Calculated properties

Crystal & Symmetry & System & Theory & Remark & Result \\
\hline
In2Al2S5O & C2, #5 & +2% uniaxial deformation along [100], cell otherwise fixed & r²SCAN & - & CBM effective mass 0.17 mₑ \\
K4ZnBiAs & R3m, #160 & biaxially strained by +1% in the (10-10) plane & GGA-PBE & without LO-TO splitting & ω_max(Γ) 282 cm⁻¹ \\